## the reaction TiF4* + SiCl3* → TiF3* + SiCl3F* on Si/Ti-terminated Ti5Si3(0001)
rev-vdW-DF2 results
remark: this method missed its lab check; the program warned about an electronic state; the barrier may be too low, as DFT didn't follow the whole path; a much lower path may exist
ΔE‡ from the separately adsorbed reactants: 1.56 eV

## ALD surface step IrCl(CO)3* + Zn* → Ir(CO)3* + ZnCl* on Ir(111) with 15.5 nm⁻² of preadsorbed Zn, 1.03 nm² surface supercell
optB88-vdW//rev-vdW-DF2 results
remark: the same calculation in rev-vdW-DF2 missed its lab check on clean surfaces' barriers; it may split as it lands; the barrier may be too low, as DFT didn't follow the whole path; DFT didn't follow the whole path
ΔE‡ from the separately adsorbed reactants: 0.10 eV

## the reaction Si2H6* + Br* → SiH3SiH2* + HBr* on Si-terminated tetragonal WSi2(112) precovered with 6.4 Br per nm², 1.24 nm² cell
RPBE//rev-vdW-DF2 results
remark: the surface itself rearranges; the layer rearranges into a higher form than its reference, and a lower one may exist; the layer has a lower arrangement that the search missed
ΔE‡ from the separately adsorbed reactants: 2.57 eV

## reaction WH2Cp2* + O* → WH2(Cp)* + cyclo[CH(O)CHCHCHCH]* on W(110)
optB88-vdW//rev-vdW-DF2 results
remark: the same calculation in rev-vdW-DF2 missed its lab check; an adsorbate's ring lies on the surface, and has nearly left its metal; the saddle is only one stage's, and another may be higher; a lower path, on which other bonds change too, may exist; DFT didn't follow the whole path
ΔE‡ from the separately adsorbed reactants: 2.20 eV

## reaction ZrBr4* + SiI3* → ZrBr3* + SiBrI3* on ZrSi2(021) with Si termination (axis convention c < a < b)
rev-vdW-DF2 results
remark: this method missed its lab check; only an estimate, as no saddle converged; the top lies below the separated reactants or products
ΔE‡ from the separately adsorbed reactants: 0.33 eV

## the reaction TiBr4* + SiI3* → TiBr3* + SiBrI3* on Si-terminated C49-TiSi2(021) (axes a < c < b)
RPBE//rev-vdW-DF2 results
remark: an adsorbed state has a lower form, perhaps behind a barrier; the surface itself rearranges; an adsorbate has partly split; close to its periodic image, so may depend on the cell's size; only an estimate, as no saddle converged; further bonds break past the saddle
ΔE‡ from the separately adsorbed reactants: 1.70 eV

## reaction Co(tmeda)(CH3)Cl* + H* → Co(tmeda)Cl* + CH4* on Al/Co-terminated CoAl(110), tmeda: tetramethylethylenediamine
RPBE//rev-vdW-DF2 results
remark: the path's real top is probably higher; only an estimate, as no saddle converged; further bonds break past the saddle
ΔE‡ from the separately adsorbed reactants: 0.99 eV

## Al(CH3)2Cl* + ZrBr4* → Al(CH3)2BrCl* + ZrBr3* on the Al-terminated (110) surface of D0₂₃ ZrAl3
rev-vdW-DF2 results
remark: this method missed its lab check; the saddle is only one stage's, and another may be higher; a much lower path may exist; DFT didn't follow the whole path
ΔE‡ from the separately adsorbed reactants: 1.79 eV

## surface reaction Hf(NH)Br2(ads) + H(ads) → Hf(NH)Br(ads) + HBr(ads) on Hf/N-terminated HfN(100)
r2SCAN+rVV10//rev-vdW-DF2 results
remark: the same calculation in rev-vdW-DF2 missed its lab check; freeing the products takes more than this barrier; the path's real top is probably higher; only an estimate, as no saddle converged; a reactant or product has no intact minimum
ΔE‡ from the separately adsorbed reactants: 2.97 eV

## ALD surface step Rh(CH2CHCH2)(CO)2* + O* → Rh(CH2CHCH)(CO)2* + OH* on Rh(111) with 7.9 nm⁻² of preadsorbed O, 1.01 nm² surface supercell
rev-vdW-DF2 results
remark: this method missed its lab check on clean surfaces' barriers; the layer rearranges into a higher form than its reference, and a lower one may exist; the search may have missed a lower arrangement of the layer
ΔE‡ from the separately adsorbed reactants: 1.66 eV
coverage-induced shift of the transition-state energy from its clean-surface value, both relative to the gas phase: 2.54 eV

## reaction Si3H8* + Cl* → SiH3SiH2SiH2* + HCl* on Si-terminated IrSi(011) (axes b < a < c) precovered with 7.6 Cl per nm², 1.57 nm² surface supercell
RPBE//rev-vdW-DF2 results
remark: the layer rearranges into a higher form than its reference, and a lower one may exist
ΔE‡ from the separately adsorbed reactants: 2.55 eV

## bimolecular surface step from Al(N(CH3)2)2* + NiCl2* to Al(N(CH3)2)2Cl* + NiCl* on Ni2Al3(10-11) terminated by Al atoms
RPBE//rev-vdW-DF2 results
ΔE‡ from the separately adsorbed reactants: 0.73 eV

## the reaction H2* + Cl* → HCl* + H* on Al-terminated NiAl(100)
rev-vdW-DF2 results
remark: this method missed its lab check; only an estimate, as no saddle converged; a reactant or product has no intact minimum
ΔE‡ from the separately adsorbed reactants: 1.53 eV

## reaction CuCl* + Al* → AlCl* + Cu* on Al/Cu-terminated η2-CuAl(001) (axes b < c < a)
optB88-vdW//rev-vdW-DF2 results
remark: the same calculation in rev-vdW-DF2 missed its lab check; the saddle is only one stage's, and another may be higher; DFT didn't follow the whole path
ΔE‡ from the separately adsorbed reactants: 0.71 eV

## H transfer from adsorbed H2O2 to adsorbed acac, giving Hacac* + OOH*, on Co(0001), Hacac: acetylacetone (enol), acac: acetylacetonate
rev-vdW-DF2 results
remark: this method missed its lab check; only an estimate, as no saddle converged; a reactant or product has no intact minimum; further bonds break past the saddle
ΔE‡ from the separately adsorbed reactants: 0.62 eV

## reaction Al(CH3CH(CH2)CH3)2* + CuCl* → Al(CH3CH(CH2)CH3)2Cl* + Cu* on Al/Cu-terminated θ-CuAl2(101)
optB88-vdW//rev-vdW-DF2 results
remark: the same calculation in rev-vdW-DF2 missed its lab check; the saddle is only one stage's, and another may be higher; DFT didn't follow the whole path
ΔE‡ from the separately adsorbed reactants: 0.00 eV

## MoNF5* + H* → MoNF4* + HF* on the Mo/N-terminated β-Mo2N(001) surface
rev-vdW-DF2 results
remark: this method missed its lab check; the program warned about an electronic state; the path's real top is probably higher; only an estimate, as no saddle converged
ΔE‡ from the separately adsorbed reactants: 1.31 eV

## surface reaction Ta(CH3)2(NH)Cl2(ads) + H(ads) → Ta(CH3)(NH)Cl2(ads) + CH4(ads) on N-terminated ε-TaN(10-11)
optB88-vdW//rev-vdW-DF2 results
remark: the same calculation in rev-vdW-DF2 missed its lab check; a lower path, on which other bonds change too, may exist; the barrier may be far too high, as the path may not begin at the reactant's lowest pose
ΔE‡ from the separately adsorbed reactants: 2.14 eV

## reaction NiCl* + H* → Ni* + HCl* on Ni/Si-terminated NiSi(010) (axes b < a < c)
RPBE//rev-vdW-DF2 results
remark: the surface itself rearranges
ΔE‡ from the separately adsorbed reactants: 1.37 eV

## reaction Ru(CH2CHCHCH2)(PhEt)* + O* → Ru(CH2CHCHCH)(PhEt)* + OH* on Ru(10-15) precovered with 5.9 O per nm², 1.69 nm² cell, PhEt: ethylbenzene
rev-vdW-DF2 results
remark: this method missed its lab check on clean surfaces' barriers; the layer rearranges into a higher form than its reference, and a lower one may exist; the search may have missed a lower arrangement of the layer
ΔE‡ from the separately adsorbed reactants: 1.16 eV

## reaction Mo(CH2CHCH2)Cp(CO)2* + O* → MoCp(CO)2* + CH2CH(CH2)O* on Mo(110) precovered with 4.6 O per nm², 1.75 nm² surface supercell
rev-vdW-DF2 results
remark: this method missed its lab check on clean surfaces' barriers; only an estimate, as no saddle converged
ΔE‡ from the separately adsorbed reactants: 1.88 eV

## elementary step *Zn(C2H5) + *H → *Zn + *C2H6 over Pt(111)
rev-vdW-DF2 results
remark: this method missed its lab check
ΔE‡ from the separately adsorbed reactants: 0.89 eV

## reaction H2* + I* → HI* + H* on Al/Sc-terminated Al3Sc(111) precovered with 6.0 I per nm², 1.16 nm² surface supercell
rev-vdW-DF2 results
remark: this method missed its lab check on clean surfaces' barriers; the barrier may be too high, as the path starts above the reactants' lowest state
ΔE‡ from the separately adsorbed reactants: 1.11 eV
Ea of the reverse step, with the products adsorbed apart as the reference: 0.44 eV

## reaction of adsorbed Al(CH3)3 with adsorbed NiCl2 to form adsorbed Al(CH3)3Cl and NiCl on Ni(111)
rev-vdW-DF2 results
remark: this method missed its lab check; only an estimate, as no saddle converged
ΔE‡ from the separately adsorbed reactants: 0.50 eV

## reaction MoCl5* + H* → MoCl4* + HCl* on Mo/Si-terminated tetragonal MoSi2(110)
RPBE//rev-vdW-DF2 results
remark: the saddle is only one stage's, and another may be higher; DFT didn't follow the whole path
ΔE‡ from the separately adsorbed reactants: 1.75 eV

## surface reaction Ru(CH3)Cl(CO)3(ads) + H(ads) → RuCl(CO)3(ads) + CH4(ads) on Al/Ru-terminated RuAl(110)
RPBE//rev-vdW-DF2 results
remark: a much lower path may exist
ΔE‡ from the separately adsorbed reactants: 1.50 eV

## reaction MoH2Cp2* + H* → MoHCp2* + H2* on Si-terminated Mo5Si3(110)
optB88-vdW//rev-vdW-DF2 results
remark: the same calculation in rev-vdW-DF2 missed its lab check; a lower path, on which other bonds change too, may exist
ΔE‡ from the separately adsorbed reactants: 1.69 eV

## reaction Ti(N(CH3)2)2Cl2* + H* → Ti(N(CH3)2)Cl2* + HN(CH3)2* on Al-terminated Al3Ti(110) precovered with 17.1 H per nm², 1.4 nm² surface supercell
RPBE//rev-vdW-DF2 results
remark: the layer rearranges into a higher form than its reference, and a lower one may exist; the surface itself rearranges; the search may have missed a lower arrangement of the layer
ΔE‡ from the separately adsorbed reactants: 1.78 eV